Calculated properties

Formula & Case & Method & Remark & Activation energy E$_a$ (reference: reactants adsorbed separately) [eV] \\
\hline
reaction RhH(CO)$_4$* + H* → Rh(CO)$_4$* + H$_2$* on Rh(111) precovered with 9.9 H per nm² & lateral cell area: 1.01 nm² & r2SCAN+rVV10//rev-vdW-DF2 & the same calculation in rev-vdW-DF2 missed its lab check on clean surfaces' barriers; an adsorbed state may be short-lived; it may split as it lands; the path may rise further; only an estimate, as no saddle converged; the slab's lower magnetic state isn't used & 0.67 \\
reaction Ir(MeCp)* + O* → Ir(cyclo[C(CH2)CHCHCHCH])* + OH* on Ir(100) & - & rev-vdW-DF2 & this method missed its lab check & 1.02 \\